| Formula | Symmetry | System | Theory | Result | experiment |
|---|---|---|---|---|---|
| Hf2 O16 Pa3 Y3 | #21 | - | r2SCAN | mass per unit volume 8.65 g/cm³; signed distance to the hull of all other phases (positive above) 42 meV/atom; atomization energy per atom 7.65 eV per atom | - |
| La5 Ni2 Si3 | #6 | - | r2SCAN | mass per unit volume 6.03 g/cm³; signed distance to the hull of all other phases (positive above) 5 meV/atom; atomization energy per atom 4.95 eV per atom; N(EF) 0.57 per eV per atom | - |
| cadmium thioaluminate | #160 | - | r²SCAN+rVV10 | mass per unit volume 3.59 g/cm³; atomization energy per atom 4.08 eV per atom | CdAl2S4 (thiogallate, I-4): density 3.06 g/cm³ |
| Ni3 Sn1 | #225 | - | r2SCAN | mass per unit volume 9.71 g/cm³; signed distance to the hull of all other phases (positive above) 56 meV/atom; atomization energy per atom 4.38 eV per atom; N(EF) 0.65 per eV per atom | - |
| K3NaLa4O8 | Pmm2 | - | r2SCAN | mass per unit volume 4.71 g/cm³; signed distance to the hull of all other phases (positive above) 36 meV/atom; atomization energy per atom 5.46 eV per atom | - |
| C8 In1 N16 Na15 | #8 | no spin | r2SCAN | mass per unit volume 2.44 g/cm³; atomization energy per atom 4.41 eV per atom | - |
| As2 Ca2 Cd2 S1 | #166 | - | r²SCAN+rVV10 | mass per unit volume 4.88 g/cm³; signed distance to the hull of all other phases (positive above) 31 meV/atom; atomization energy per atom 3.54 eV per atom | - |
| Al2 Fe6 Hf1 Zr3 | #8 | - | r2SCAN | mass per unit volume 7.50 g/cm³; signed distance to the hull of all other phases (positive above) 35 meV/atom; atomization energy per atom 5.17 eV per atom; N(EF) 0.68 per eV per atom | - |
| In4 O9 Y2 | #185 | - | r2SCAN | mass per unit volume 6.29 g/cm³; atomization energy per atom 5.35 eV per atom | - |
| Rb3V5O14 | P31m | - | r2SCAN | mass per unit volume 3.50 g/cm³; signed distance to the hull of all other phases (positive above) -15 meV/atom; atomization energy per atom 5.52 eV per atom | - |
| Cu1 Se4 Tl2 V1 | #15 | - | r²SCAN+rVV10 | mass per unit volume 6.75 g/cm³; atomization energy per atom 3.67 eV per atom | - |
| B2 Mg1 O6 Si1 | #148 | - | r2SCAN | mass per unit volume 3.46 g/cm³; signed distance to the hull of all other phases (positive above) 60 meV/atom; atomization energy per atom 6.33 eV per atom | - |
| Ba2 Li1 Mg4 Mo2 O24 P4 Tl1 | #146 | - | r²SCAN+rVV10 | mass per unit volume 4.49 g/cm³; atomization energy per atom 5.54 eV per atom | - |
| Na1 Pd1 Sn1 | #62 | - | r2SCAN | mass per unit volume 6.31 g/cm³; signed distance to the hull of all other phases (positive above) -20 meV/atom; atomization energy per atom 3.25 eV per atom; N(EF) 0.31 per eV per atom | - |
| Cu3 Ga2 Ge5 Ni8 Zn1 | #38 | - | r2SCAN | mass per unit volume 8.22 g/cm³; signed distance to the hull of all other phases (positive above) 87 meV/atom; atomization energy per atom 4.14 eV per atom; N(EF) 0.42 per eV per atom | - |
| Ca1 Li2 O2 | #62 | - | r2SCAN | mass per unit volume 2.87 g/cm³; signed distance to the hull of all other phases (positive above) 124 meV/atom; atomization energy per atom 4.53 eV per atom | - |
| As3 Cs1 In2 Zn1 | #131 | - | r²SCAN+rVV10 | mass per unit volume 5.41 g/cm³; signed distance to the hull of all other phases (positive above) -15 meV/atom; atomization energy per atom 2.89 eV per atom | - |
| Si4CS6 | F-43m | - | r²SCAN+rVV10 | mass per unit volume 2.48 g/cm³; signed distance to the hull of all other phases (positive above) 157 meV/atom; atomization energy per atom 4.65 eV per atom | - |
| B1 Hf1 Hg1 | #164 | - | r²SCAN+rVV10 | mass per unit volume 13.98 g/cm³; signed distance to the hull of all other phases (positive above) -15 meV/atom; atomization energy per atom 5.19 eV per atom; N(EF) 0.19 per eV per atom | - |
| Li29Zn2O(CN2)15(NH2) | #8 | - | r2SCAN | mass per unit volume 1.70 g/cm³; signed distance to the hull of all other phases (positive above) 34 meV/atom; atomization energy per atom 4.71 eV per atom | - |
| MnRuAl2 | Fm-3m | - | OFR2 | mass per unit volume 6.48 g/cm³; N(EF) 0.86 per eV per atom | - |
| Al1 La3 Mg1 O7 | #173 | - | r²SCAN+U | mass per unit volume 5.76 g/cm³; signed distance to the hull of all other phases (positive above) 74 meV/atom | - |
| B2 Ir5 Mg2 Zn1 | #127 | - | r2SCAN | mass per unit volume 14.15 g/cm³; signed distance to the hull of all other phases (positive above) -56 meV/atom; atomization energy per atom 5.79 eV per atom; N(EF) 0.30 per eV per atom | - |
| Au1 Ba2 Bi1 | #225 | - | r²SCAN+rVV10 | mass per unit volume 7.97 g/cm³; signed distance to the hull of all other phases (positive above) 24 meV/atom; atomization energy per atom 3.73 eV per atom | - |
| silver antimonate | #63 | - | SCAN | mass per unit volume 7.37 g/cm³ | - |
| As1 Sc5 Se4 | #71 | - | r2SCAN | mass per unit volume 5.01 g/cm³; signed distance to the hull of all other phases (positive above) 20 meV/atom; atomization energy per atom 5.10 eV per atom; N(EF) 0.54 per eV per atom | - |
| Hf2 K1 O12 Te2 Y1 | #147 | - | r2SCAN | mass per unit volume 5.85 g/cm³; signed distance to the hull of all other phases (positive above) 62 meV/atom; atomization energy per atom 5.59 eV per atom | - |
| Ba3 O4 Zn1 | #26 | - | r2SCAN | mass per unit volume 5.91 g/cm³; signed distance to the hull of all other phases (positive above) 55 meV/atom; atomization energy per atom 4.85 eV per atom | - |
| gallium vanadate | #12 | - | r2SCAN | mass per unit volume 4.49 g/cm³; atomization energy per atom 5.45 eV per atom | - |
| La2 N1 S1 | #166 | - | r2SCAN | mass per unit volume 6.16 g/cm³; signed distance to the hull of all other phases (positive above) 33 meV/atom; atomization energy per atom 5.87 eV per atom; N(EF) 0.44 per eV per atom | - |
| CsGe6Nb24Te24 | P-62m | - | r²SCAN+rVV10 | mass per unit volume 6.23 g/cm³; signed distance to the hull of all other phases (positive above) 12 meV/atom; atomization energy per atom 5.11 eV per atom; N(EF) 0.12 per eV per atom | - |
| ZnFe2O4 | R-3 | - | r²SCAN+U | mass per unit volume 4.20 g/cm³; signed distance to the hull of all other phases (positive above) 49 meV/atom | ZnFe2O4 (Fd-3m): density 5.33 g/cm³ (293 K) |